Computed values

formula  symmetry  theory  calculated minimum direct energy gap [eV]  direction-averaged hole mass m_h (harmonic mean) [m0]
monoclinic Ge2H12Ga2N2  P21/c  HISS  5.136  1.358